First-principles data

* H/diamond(001)-(2×1), neutral As atom on C's site, 1.01 nm² cell: r²SCAN+rVV10 (remark: a carrier lies partly on the slab's underside; its electronic state is in doubt) mean length of the As atom's bonds to the host (in the third atomic layer (between the dimer rows)) 1.81 Å, mean length of the As atom's bonds to the host (in the fourth atomic layer (between the dimer rows)) 1.79 Å, mean length of the As atom's bonds to the host (in the fourth atomic layer (under a dimer row)) 1.75 Å, mean length of the As atom's bonds to the host (in the sixth atomic layer) 1.76 Å, mean length of the As atom's bonds to the host (in the ninth atomic layer) 1.76 Å